Calculated properties

LAK + Landauer transport predicts that the Σ17 (410)[001] symmetric tilt grain boundary in CsCl-type NiAl (remark: the same calculation in r2SCAN missed its lab check on pure metals' clean boundaries) has a specific resistance of 0.635 fΩ m², a mean electron reflection probability of 38.6 % and a Landauer conductance per area of 0.6076 ×10¹⁵ S/m².
r2SCAN + Landauer transport predicts that the Σ21 (111) twist grain boundary in fcc Ir (remark: this method missed its lab check) has a specific resistance of 0.443 fΩ m², a mean electron reflection probability of 45.6 % and a Landauer conductance per area of 1.030 ×10¹⁵ S/m².
PBEsol + Landauer transport gives the asymmetric 44.4° grain boundary (1 -11 5)/(-1 -1 1) (Σ21) in bcc Mo (remark: the same calculation in r2SCAN missed its lab check; a form of nearly equal energy has another resistance) a specific resistance of 0.794 fΩ m², a mean electron reflection probability (incident from the (1 -11 5) grain) of 49.9 %, a mean electron reflection probability (incident from the (-1 -1 1) grain) of 49.8 % and a Landauer conductance per area of 0.6279 ×10¹⁵ S/m².
LAK + Landauer transport predicts that the fcc Cu(111)/Cu(111) interface with 7.5 × 10¹⁴ Cl atoms/cm² between the two sides (sequence from the lowest layer up, close-packed rows parallel, top and bottom leads aligned) (remark: the same calculation in r2SCAN missed its lab check on sharp joins of pure metals; an idealized interface) has a specific resistance of 4.34 fΩ m², a mean electron reflection probability of 82.9 % and a Landauer conductance per area of 0.1910 ×10¹⁵ S/m².
LAK + Landauer transport predicts that the [1-10] asymmetric tilt boundary Σ3(552)/(112) in BCC W (remark: the same calculation in r2SCAN missed its lab check) has a specific resistance of 1.80 fΩ m², a mean electron reflection probability (incident from the (552) grain) of 56.3 %, a mean electron reflection probability (incident from the (112) grain) of 57.0 % and a Landauer conductance per area of 0.3141 ×10¹⁵ S/m².